orthorhombic ZnSbI (space group #63), two-dimensional crystal, 1-layer slab | HSE06+D3 | computed VBM–CBM gap 1.43 eV
ZrCo<sub>2</sub>P<sub>2</sub>, slab model of the (100) surface, ~7 Å thick, indexed on the ordered crystal's axes | HSE12 (remark: doubtful) | work function Φ 4.47 eV
SrSiAs<sub>2</sub>, slab model of the (110) surface, approximately 10 Å thick, indexed in the ordered unit cell, with Bi on the outermost As sites | WC | E<sub>vac</sub> − E<sub>CBM</sub> 3.25 eV
orthorhombic BaPdNiO<sub>4</sub> (space group #74), strontium on the barium site, 1 out of 4 | PBEsol+SOC | total spin moment per cell 7.979 μB | largest local magnetic moment (spin contribution) 1.442 μB | maximum absolute local orbital moment 0.118 μB
monoclinic BaLaAgS<sub>3</sub> (space group #11), neutral vacant lanthanum site, 24-atom cell, μ<sub>i</sub> = μ<sub>i</sub>(pure element) | r²SCAN+D3(BJ) | formation enthalpy 9.13 eV
Ta₂WCN₂ (space group No. 156), neutral nitrogen vacancy (V(N)) (next to 3 Ta and 3 W), 24-atom cell | r²SCAN+rVV10 | density of states within about 0.4 eV of the Fermi energy 0.283 states/eV per atom
orthorhombic BaBi<sub>2</sub>O<sub>6</sub> (space group #70) | HSEsol | computed lowest direct bandgap 2.563 eV [expt.: BaBi2O6 (P-31m): optical gap 2.6 eV (diffuse reflectance)]
Ni6Co5Al (space group Immm) | DFT-PBEsol | density of states within about 0.4 eV of the Fermi energy 1.114 states/eV per atom | spin polarization near E<sub>F</sub> -63.23 % | largest local magnetic moment (spin contribution) 1.681 μB
orthorhombic MnPt<sub>3</sub>Cu (space group #63) | DFT-PBEsol (remark: not the ground state) | compression modulus 224 GPa
Sb<sub>2</sub>AsS<sub>2</sub>, two-dimensional crystal | hybrid DFT (HSE06) | E<sub>vac</sub> − E<sub>CBM</sub> 3.22 eV
Li2PbGeS3Se (space group Cm) | SevenNet-0 (machine-learned potential) | polycrystalline shear modulus in the Voigt-Reuss-Hill approximation 10.43 GPa | VRH Young's modulus 26.79 GPa | ν<sub>VRH</sub> 0.284 | longitudinal sound speed in the polycrystalline material 2.826 km/s | S-wave velocity of the polycrystalline material 1.553 km/s | Debye temperature Θ<sub>D</sub> from the average sound velocity 182.6 K
monoclinic Ag<sub>8</sub>AlGa<sub>5</sub> (space group #6) | hybrid DFT (HSE06) | computed VBM–CBM gap 0.00 eV
monoclinic Na<sub>2</sub>ScCrO<sub>4</sub> (space group #10), cobalt on the chromium site, 1 out of 4 | DFT (r2SCAN) | total spin moment per cell 13 μB
tetragonal HfSnO<sub>4</sub> (space group #113), neutral tin-on-hafnium antisite defect, 24-atom host supercell | hybrid DFT (HSE06) | computed largest gap near E<sub>F</sub> 3.950 eV | computed energy gap between occupied and unoccupied states 3.950 eV
Sc2Te3 (space group R-3), (11-20) surface, 3.5 Å film | hybrid DFT (HSE06) | average nearest-neighbour interatomic distance 2.751 Å | film thickness t from the outermost nuclear positions 2.482 Å | shortest interatomic distance 2.719 Å
orthorhombic Zn<sub>2</sub>NBr (space group #33), (100) facet, 12.4-Å-thick slab | vdW-DF-cx | E<sub>vac</sub> − E<sub>CBM</sub> 3.97 eV
B20 RuGe, tellurium on the germanium site, 1 out of 16 | DFT-PBEsol (remark: doubtful: the moment doesn't fit the electron count, so bands are partly filled on this k-mesh) | total spin moment per cell 1.294 μB | largest local magnetic moment (spin contribution) 0.123 μB
trigonal FeCo<sub>5</sub> (space group #164), (10-10) facet, 6.8-Å-thick slab | DFT-PBEsol (remark: doubtful: the cells may differ in a second way, such as a distortion that only some of them made, so their differences needn't come from the stated change) | work function Φ 4.88 eV
tetragonal Ti<sub>12</sub>NiAl<sub>3</sub> (space group #123), neutral vacant titanium site (site 4 of 5), 32-atom host supercell | DFT (r2SCAN) | mean outward relaxation of the nearest neighbours around the defect -0.081 Å | max. displacement of host atoms 0.496 Å
tetragonal TaPtNiCu (space group #119), (100) facet, 3.8-Å-thick slab | SevenNet-0 (machine-learned potential) | surface energy 1.78 J/m²
Ba2PtAl (space group R3m) | PET-MAD-S 1.6 (machine-learned potential) | volume per atom 38.2 Å3/atom
tetragonal Sc<sub>5</sub>FeZn<sub>4</sub> (space group #123) | hybrid DFT (HSE06) | density of states within about 0.4 eV of the Fermi energy 0.503 states/eV per atom
monoclinic MnFeS<sub>3</sub> (space group #11), (100) facet, 11.1-Å-thick slab | DFT-PBEsol | surface energy 0.57 J/m²
Sc5Si2Sb (space group Fmmm), Ti substituting for Sc (9-fold site), 1 in 20 | r²SCAN+D3(BJ)-ATM (remark: doubtful: it includes the strain energy of another functional's geometry) | ΔE<sub>sub</sub> -0.19 eV